Calculated properties

aluminum nitride, aluminum–nitrogen divacancy, total spin moment of 1 μB in the -1 charge state and 0 μB in the -2 charge state; r²SCAN + one-dimensional multiphonon theory with HSE06 coupling (remark: the carrier changes its orbital on the way; from an extrapolated curve; other routes probably dominate; such values missed their lab check badly, and real capture can be far faster); hole capture cross section by direct multiphonon emission at room temperature for the defect in charge state -2: 3.7e-16 cm²